DFT results

As3Sc4Se (P-6m2, No. 187), (10-10) face
functional: the study of adsorption in BEEF-vdW (on RPBE's structures)
BEEF-vdW ensemble spread of the N* binding energy: 0.28 eV

KHfTi2N4 (R3m)
functional: r2SCAN
mass density: 6.43 g/cm3
cohesive energy (E_coh): 6.03 eV/atom
DOS at the Fermi level: 0.315 per eV per atom

In5Rh6Ta (P4/mmm, No. 123)
functional: r2SCAN
bulk modulus B0: 179 GPa

Ba2La8Al2Bi2O3 (I4/mmm)
functional: r2SCAN
mass density: 6.44 g/cm3
energy relative to the most stable decomposition products: 25 meV atom⁻¹
cohesive energy (E_coh): 4.83 eV/atom
DOS at the Fermi level: 0.67 per eV per atom